Compound, System, Functional, Remark, "E_a,rev (from separately adsorbed products) [eV]"
reaction SiH3Cl* → SiH2Cl* + H* on Si-terminated CoSi2(111) precovered with 2.7 Me-amd per nm², "1.49 nm² cell, Me-amd: N,N'-dimethylacetamidinate", rev-vdW-DF2, this method missed its lab check on clean surfaces' barriers; the layer rearranges into a lower form than its reference; the layer has a lower arrangement that the search missed; DFT didn't follow the whole path, 1.48